Calculated properties

crystal  space group  system  method  remark  r_min(Ga–Te), charge state q = 0 [Å]  Ga displacement from the ideal lattice site, charge state 0 [Å]
zinc-blende CdTe  F-43m  Ga on Cd's site  r²SCAN+rVV10  this charge state isn't settled  2.80  0.11